| formula | system | functional | remark | surface stress component parallel to the 5.01 Å lattice vector (positive = tensile) [N/m] | surface stress perpendicular to the 5.01 Å cell edge (tensile positive) [N/m] | magnitude of the shear component of the surface stress along the 5.01 Å axis [N/m] |
|---|---|---|---|---|---|---|
| slab model of the orthorhombic Pca21 HfO2 (100) surface (free-standing, 8 cation layers) | polar along c, each face carrying 2 H2O per 25 Å² surface cell | r2SCAN+rVV10 | not checked against measurements | 0.54 | -1.26 | 1.34 |